Task: estimate the ωB97M-V/SMD//B3LYP-D4 with 12 explicit outer waters plus a DLPNO-CCSD(T) correction found without them result for the aqueous half-reaction [SnCl3(OH)3]²⁻ + 2 H⁺ + 2 e⁻ ⇌ [SnCl3(OH)]²⁻ + 2 H2O (remark: the method's mean absolute error on like measurements is 0.09 V; a species often fell apart among outer waters).
Answer: standard-state reduction potential referenced to SHE 0.15 V

Task: estimate the r2SCAN+rVV10 result for the reaction Hf(NEtMe)4 → C12H31HfN4* + H* (by C-H scission; Hf(NEtMe)4 = tetrakis(ethylmethylamido)hafnium) at a full inhibitor layer of acetic acid (bound by AcOH → C2H3O2* + ½ H2; 6.7 per nm²) on bare Cu(111) (1.48 nm² cell) (remark: the inhibitors move aside, over an unknown barrier).
Answer: TS bond length of the reacting C–H pair 1.75 Å, TS bond length of the reacting H–Cu pair 2.12 Å and TS bond length of the reacting C–Cu pair 3.31 Å

Q: What does r2SCAN on r2SCAN+rVV10 geometries give for one NH3 molecule in Si₂₇C₁₈O₄₅H₅₄ model of organosilicate glass (SiCOH) with a methyl-to-silicon ratio of 2:3 (single-cell bottleneck, center-to-nearest-atom distance 2.18 Å in the pristine glass, closest gas–glass approach 2.12 Å between H and H) (remark: not checked against measurements; the glass is a bond-switching model)?
A: The permeation activation energy E_P (maximum along the most favorable pathway through the glass, measured from the free gas) is -0.01 eV and the migration barrier from the lowest-energy site to the highest saddle point on the most favorable path through the glass is 0.18 eV.

Task: estimate the DFT (r2SCAN) result for an As dangling bond (backed by one As, one Ga and one In) with added OH near the interface of Al2O3 on As-terminated In0.5Ga0.5As(001) (at a depth of 0.9 Å in In₀.₅Ga₀.₅As, measured from interface 1 between its upper As-terminated (001) face and Al₂O₃) (remark: one site in one model; shallow levels aren't counted; a lower structure may be missing; the passivant doesn't stay bonded at the defect; the defect moves or rebonds away from this site).
Answer: charge state stable throughout the band gap of In₀.₅Ga₀.₅As -1 e

Q: What does DD-r2SCAN give for a F_O center in cubic scandium(III) oxide (ground-state structure at each charge state q) (remark: not checked against measurements)?
A: The V_rel (q = +1, E_F = VBM) is 1.1 Å^3, the ΔV_rel (q = +1, E_F = E_C) is 2.4 Å^3, the minimum dE_f/dε over defect orientations for biaxial tensile strain in the (001) plane, q = +1, E_F at the VBM is -17 meV/%, the max. slope of formation energy vs. (001) biaxial tensile strain across orientational variants of the defect, q = +1, E_F = VBM is -7 meV/%, the strain sensitivity of the defect formation energy under [110] uniaxial tensile stress, signed minimum over orientations (q = +1, Fermi level at VBM) is -10 meV/% and the maximum strain derivative of the defect formation energy over orientations, uniaxial tension along [110], charge state +1, Fermi level at the VBM is 5 meV/%.

Task: estimate the RPBE//rev-vdW-DF2 result for the reaction SiI3OCH(CH3)2* → SiI2OCH(CH3)2* + I* on Si-terminated C49-TiSi2(021) (axes a < c < b) (remark: not checked against measurements).
Answer: reaction energy for separately adsorbed reactants and products -1.08 eV

Task: estimate the ωB97M-V/SMD//B3LYP-D4 result for the first transition state in the aqueous cleavage of the Si-N bond of Si(NH2)2-NH in the ring Si(NH2)2NH(SiH2NH)2 (a cluster model of silicon nitride) by water (helped by H3PO4) (3 further explicit waters, etchant at 1 mol/L, associative path; at this point: Si-O forms).
Answer: Si-N Wiberg bond order (bond to the leaving group) 0.79, IAO partial charge of the central Si 1.72 e, leaving N atom charge (IAO) -1.19 e and forming-bond Si–O Wiberg index 0.21

Task: estimate the RPBE result for the Σ3 (111)[1-10] symmetric tilt grain boundary in fcc Ir (laterally clamped tension normal to the boundary at 0 K, bicrystal with 12 sites, least width 2.7 Å, boundary spacing 13 Å, 450 eV energy cutoff, clean bicrystal length as gauge length, tension counted positive) (remark: not fully relaxed).
Answer: normal traction at 12.75% strain 28.4 GPa, normal traction at 13.5% strain 26.3 GPa and normal traction at 15% strain 24.8 GPa

Q: What does r2SCAN+rVV10 give for a freestanding (010)-oriented monoclinic ZrO₂ (P21/c) thin film with a thickness of 5 cation layers (clean surface) (remark: not checked against measurements; it may have no barrier to the lower form; only metastable; the k-mesh can miss a band edge)?
A: The electron affinity χ referenced to the bulk CBM on the side with the higher vacuum level is 3.95 eV and the χ (bulk CBM, lower-E_vac side) is 3.80 eV.

Task: estimate the CCSD(T)//ωB97X-D3(BJ) result for gaseous Si(O)Me2 (name: dimethyloxosilicon) (remark: not checked against measurements).
Answer: VIE 9.98 eV, adiabatic ionisation potential (AIP) 9.57 eV, adiabatic electron affinity 0.36 eV and vertical detachment energy of the anion 1.22 eV

Task: estimate the PBE0-D3(BJ)//ωB97X-D3(BJ) result for the gas-phase ion-pair formation e⁻ + BMeBr2 → BMeBr⁺ + Br⁻ + e⁻ (remark: not checked against measurements).
Answer: thermochemical reaction threshold ΔE(0 K) 7.78 eV

Q: What does DFT (r2SCAN) give for the Cu atom at the [11̄00]-axis symmetric tilt grain boundary on the (112̄4) plane of hcp Ru (substitutional at a Ru site 2.6 Å from the GB plane, one solute per 0.65 nm²) (remark: this method missed its lab check)?
A: The segregation energy from substitutional solution in bulk ruthenium (negative when the solute is bound) is -0.05 eV.

Q: What does a collision-limit estimate on ωB97M-V//PBE0-D3(BJ) give for the gas-phase reaction LuH3 → LuH2 + H (remark: not checked against measurements)?
A: The upper-bound log10 k(p→∞) at 200 °C, with k in s⁻¹ is -17.7, the upper-bound log10 k(p→∞) at 300 °C, with k in s⁻¹ is -11.8 and the upper-bound log10 k(p→∞) at 400 °C, with k in s⁻¹ is -7.7.

Task: estimate the transition-state theory on HSE06-D3(BJ)//r2SCAN+rVV10 result for the reaction O-H* + HfCpCl3 → O-HfCl3* + CpH (HfCpCl3 = trichloro(cyclopentadienyl)hafnium) on Cu2O(100) with 5.6 bridging OH per nm² (a model of copper's native oxide) (1.43 nm² cell, gas at 10 Pa) (remark: r2SCAN+rVV10 missed its lab check on sticking probabilities; includes a rearrangement of the surface; with estimated vibrations).
Answer: log10 of the rate constant from the adsorbed state in s⁻¹ at 250 °C 3.3

Task: estimate the HSE06 ΔSCF result for an O atom (bonded to 3 Al at 1.74 to 1.93 Å; 3.1 Å from the defect's centre; 1.2 Å into the amorphous Al2O3 from the interface at the N face (000-1) of Al0.25Ga0.75N) at an O vacancy with added 2 F (charge 0; 1.2 Å into the amorphous Al2O3 from the interface at the N face (000-1) of Al0.25Ga0.75N) in a stack of Al₂O₃ film on the Al₀.₂₅Ga₀.₇₅N(0001) substrate (remark: atoms' shifts narrowly missed their lab check; one small model of the interface; the glass has partly ordered).
Answer: O 1s CLS vs. the same atom with the defect absent -0.59 eV

Q: What does DFT-PBEsol give for W at the coincidence interface of Rh(111) with β-Si3N4(0001) (one solute atom per 1.56 nm², matched at 25:3 surface cells, rotated by 30°, Si3N4 strained by 2% and 2%) (remark: not checked against measurements; an idealized interface, with no sites tried inside the Si3N4)?
A: The solute segregation energy to the lowest-energy site from a substitutional site in bulk Rh (negative if bound) is -0.19 eV.

Task: estimate the hybrid DFT (HSE06) result for interstitial Zn in diamond cubic Si [Fd-3m] (charge +1, spin 1/2, about Td symmetry, nucleus: Si with 4 Si at 2.36 Å, 7.08 Å from the atom with the most spin, mean of 4 alike) (remark: probably depends on the cell's size; the isotropic part lacks core polarization).
Answer: ²⁹Si HFC A_xx (principal value of smallest magnitude) -2.46 MHz, ²⁹Si hyperfine parameter A_2 (principal values ordered by magnitude) -2.48 MHz and ²⁹Si principal hyperfine coupling constant of largest magnitude -2.48 MHz

Task: estimate the LC-ωPBE-D3(BJ)/SMD//B3LYP-D4 result for the reaction of F⁻(aq) with the low-k SiOCH model cluster SiF₃-CH₃ that breaks the Si–C bond (explicit solvation by 2 further H2O, 1 mol dm⁻³ etchant, by an associative mechanism) (remark: this method missed its lab check).
Answer: ΔG‡ at 25 °C (maximum rise in G from the reactants or any prior minimum) 127.2 kJ/mol and log10 of the reaction rate per bond in 1/s from the Eyring equation at 25 °C with 1 M etchant -9.5

Task: estimate the CCSD(T)//ωB97X-D3(BJ) result for gaseous IrCl2Br (name: bromodichloroiridium) (remark: not checked against measurements).
Answer: VIE 9.53 eV and vertical electron affinity (VEA) 3.21 eV

Q: What does r2SCAN-D4//ωB97X-D3(BJ) give for the gas-phase ion-pair formation e⁻ + Co(O)H → CoO⁺ + H⁻ + e⁻ (remark: not checked against measurements)?
A: The thermochemical reaction threshold ΔE(0 K) is 10.51 eV.

Task: estimate the r2SCAN with HSE06 band edges result for interstitial Ag in rutile SnO2 [P42/mnm] (remark: a lower state may be missing; less sure for a partly filled d or f shell; the host's gap may be too narrow).
Answer: (+/2+) double donor level above the valence band 1.43 eV and (+/2+) double donor level below the conduction band 1.42 eV

Task: estimate the r2SCAN+rVV10 result for planar-constrained hexagonal h-ZnO with 8.33% of the cations replaced by Cd (zero pressure, one Zn₄₄Cd₄O₄₈ SQS).
Answer: average QTAIM atomic charge of Zn 1.31 e, average QTAIM atomic charge of Cd 1.23 e and average QTAIM atomic charge of O -1.30 e

Task: estimate the transition-state theory on r2SCAN+rVV10 result for the reaction Si-O + NH3 → Si-NH2 + H-O of one molecule with one Si-O bond in P-doped amorphous SiO2 (PSG) with eight Si atoms for every P atom (simulation cell Si₃₂P₄O₇₄) (at one 1.63 Å bond picked for a low transition state and for a low product, with the attacked Si bonded to 4 O, and the leaving O to 1 P and 1 Si at an angle of 155° to the bond) (remark: not checked against measurements; the glass is a bond-switching model; may be several orders of magnitude too high; a higher saddle may lie on the way; no tunnelling or back reaction).
Answer: log10 rate coefficient (s⁻¹, molecule already at the bond, 25 °C) -4.4 and common logarithm of the rate per bond in s⁻¹ at sorption equilibrium with 1 bar of gas at 25 °C -4.4

Task: estimate the RPBE//r2SCAN+rVV10 result for the ligand transfer O* + NbF5 → O-NbF4* + F*, which hands F to a top Hf atom (originally bonded to 5 O) on clean a-HfO₂ (cell area 1.19 nm²) (remark: not checked against measurements; a higher saddle may lie on the way; a ligand has nearly transferred in the adsorbed state; one patch of a glass that a learned potential made).
Answer: E_a from the adsorbed state 0.61 eV

Q: What does r2SCAN on HSE06 geometries give for interstitial H next to interstitial O in 4H-SiC [P63mc] (4H polytype, charge 0, spin 1/2, about C1 symmetry, nucleus: Si with 3 C at 1.83 to 1.89 Å and 1 O at 1.87 Å, with the most spin) (remark: this charge is never the stable one)?
A: The spin density integrated over the atom's Voronoi cell is 0.212 electrons.

Q: What does DFT (r2SCAN) give for interstitial O in amorphous In-Ga-Zn oxide (In:Ga:Zn = 3:1:1) (at a site where it rests at charge 0 as a peroxide ion, with O bonded to Ga at 1.95 Å, Zn at 2.14 Å, In at 2.30 Å, and O bonded to Zn at 2.09 Å, In at 2.26 Å, In at 2.43 Å) (remark: a learned potential made the glass; not checked against measurements, and a related check on crystals missed; a single hole may be bound too weakly; one site in one model; includes a lasting rearrangement of the glass)?
A: The effective U of the defect is -0.64 eV.

Task: estimate the DFT (LDA) result for a 4-layer stack of H-MoTe2 in AbA BcB CaC AbA stacking (sites lettered from the bottom, anions in capitals, in an applied vertical field D/ε0, positive upward, atoms held fixed) (remark: not checked against measurements).
Answer: frozen-ion polarizability normal to the layers per area divided by the vacuum permittivity ε_0 (slope of potential jump vs. field) 25.34 Å

Task: estimate the HSE06 on r2SCAN geometries result for an O atom (bonded to 1 In, 1 Ga and 2 Zn; 3.48 Å from the defect) at interstitial H (charge +1; as a hydroxyl; nearest metals Zn at 2.3 Å, In at 2.5 Å, Zn at 2.8 Å, In at 2.9 Å and Zn at 3.1 Å) in amorphous InGaZnO4 (cooled at 270 K/ps) (remark: such values missed their lab check; a learned potential made the glass).
Answer: NQCC C_Q for ¹⁷O -2.26 MHz

Q: What does CCSD(T)//ωB97X-D3(BJ) give for electron-impact ion-pair formation from gas-phase TaOBr₂ giving TaOBr⁺ and Br⁻ (remark: not checked against measurements)?
A: The thermochemical reaction threshold ΔE(0 K) is 9.12 eV.

Q: What does PBEsol (partly with r2SCAN force constants) + T-matrix and Boltzmann transport give for the P vacancy in GaP (gallium(III) phosphide) (q = +3, without phonon-carrier scattering) (remark: the same calculation in r2SCAN missed its lab check on dopants that give free carriers; the defect's scattering is probably a little low; a lower structure may have been missed; this charge state may not be the stable one)?
A: The lattice thermal conductivity (LTC) with 1 × 10^17 defects/cm^3 at T = 300 K is 95.7 W/mK, the phonon heat conductivity for 1 × 10¹⁸ defects per cubic centimetre at 300 K is 87.1 W/mK, the κ_L at 300 K with 1 × 10¹⁹ defects/cm³ is 57.0 W/mK, the lattice contribution to the thermal conductivity at 300 K with 1 × 10²⁰ defects per cm³ is 25.1 W/mK and the lattice thermal conductivity κ_L (300 K, 1e21 defects/cm³) is 8.91 W/mK.

Task: estimate the RPBE ΔSCF on r2SCAN+rVV10 geometries result for a surface Ta atom (bonded to 5 N, and to C of the adsorbate; 0.5 Å below the adsorbate-free surface's top heavy atom) beside reacted CF4 (split into CF2 (on Ta) and 2 × F (on Ta)) on distorted form of the adsorbate-free c-TaN(100) surface (0.65 nm⁻² coverage) (remark: its lab check passed, but had no case like this; the thin slab distorts; the surface is metastable, as it has a lower form; the slab is probably too thin, so it may be 0.4 eV off; other products may be lower).
Answer: XPS chemical shift of Ta 4f7/2 from the substrate component -0.59 eV

Task: estimate the DFT (r2SCAN) result for a Ga atom (neighbours O at 1.87, 1.88, 1.90, 1.96 and 2.12 Å; nearest metal Ga at 2.93 Å; 2.51 Å from the defect) at interstitial H (charge 0; as H on metal; nearest metals Ga at 2.1 Å, Ga at 2.5 Å, In at 2.5 Å, Ga at 2.6 Å and Ga at 3.1 Å) in amorphous In-Ga oxide (In:Ga = 1:2) (remark: a learned potential made the glass; this method's Ga and In couplings were 30 to 70% too small in two measured radicals; the isotropic part lacks core polarization; this form is never the stable one in HSE06).
Answer: ⁶⁹Ga isotropic hyperfine coupling constant -35.9 MHz, principal hyperfine parameter A_ii(⁶⁹Ga), smallest by absolute value -34.9 MHz, intermediate-magnitude principal value of the ⁶⁹Ga hyperfine tensor -36.1 MHz and principal ⁶⁹Ga HFCC (largest in magnitude) -36.8 MHz